* Hf10Ga6C (P-31m, trigonal), (11-20) face, d_slab = 7.9 Å: DFT-r2SCAN E_vac − E_F 4.53 eV
* CoSn4 (P4/nbm, tetragonal), (100) face, d_slab = 6.2 Å: r2SCAN+SOC E_vac − E_F 4.46 eV
* RuNi4Al5 (P4/mmm, tetragonal), (110) face, d_slab = 8.3 Å: DFT-PBEsol E_vac − E_F 4.83 eV
* CaIrSn3 (I4mm, tetragonal), (100) face, d_slab = 7.1 Å: r2SCAN+SOC (remark: doubtful: the cells may differ in a second way, such as a distortion that only some of them made, so their differences needn't come from the stated change) E_vac − E_F 4.17 eV
* AgCu5 (Cmmm, orthorhombic), (010) face, d_slab = 16.4 Å: BEEF-vdW E_vac − E_F 4.65 eV
* HfPtCuIn (F-43m), (110) surface, 6.8 Å film: HSEsol+SOC E_vac − E_F 4.49 eV
* Sr4Sb2N, thin film exposing the (100) face, film thickness ~10 Å, plane indexed on the ordered lattice: HSEsol+SOC E_vac − E_F 3.70 eV
* CoGa2Al6 (P-62m, hexagonal), (10-10) face, d_slab = 11.8 Å: DFT (LDA) E_vac − E_F 4.43 eV